First-principles data

| formula | case | theory | remark | log₁₀ of the reaction probability per gas-surface collision at 300 °C, without blocking by the layer |
|---|---|---|---|---|
| surface reaction Si2H6(a) → 2 SiH3(a) on Si-terminated TaSi2 (10-12) precovered with 6.5 I per square nanometre | 1.53 nm² cell | harmonic transition-state theory on optB88-vdW//rev-vdW-DF2 | the same calculation in rev-vdW-DF2 missed its lab check on clean surfaces' barriers; the surface itself rearranges; the layer rearranges into a higher form than its reference, and a lower one may exist; the search may have missed a lower arrangement of the layer; any barrier to entering the layer is left out; no saddle, and the path may rise further | -18.7 |
| reaction MoH2Cp2* → MoH2(Cp)* + (Cp)* on Mo(321) precovered with 6.6 CO per nm² | 1.67 nm² cell | harmonic transition-state theory on RPBE//rev-vdW-DF2 | the barrier may be too high, as the path starts above the reactants' lowest state; may be too fast, as any rise to the separated fragments isn't counted | -2.5 |
| reaction Ni(tmeda)Cl2* → Ni(CH3N(CH2)CH2CH2N(CH3)CH3)Cl2* + H* on Al/Ni-terminated NiAl(110) precovered with 3.0 CH3CH(CH2)CH3 per nm² | 1.64 nm² cell, tmeda: tetramethylethylenediamine | harmonic transition-state theory on RPBE//rev-vdW-DF2 | the barrier may be far too high, as the path may not begin at the reactant's lowest pose; the barrier may be too low, as DFT didn't follow the whole path; may be too fast, as any rise to the separated fragments isn't counted; may be bound too weakly, as this method favours another spin | -38.5 |
| reaction (CH3)2NNH2* → N(CH3)2* + NH2* on Rh(111) precovered with 1.9 (MeCp) per nm² | 1.57 nm² cell | harmonic transition-state theory on optB88-vdW//rev-vdW-DF2 | the same calculation in rev-vdW-DF2 missed its lab check on clean surfaces' barriers; any barrier to entering the layer is left out; may be too fast, as any rise to the separated fragments isn't counted | 0.0 |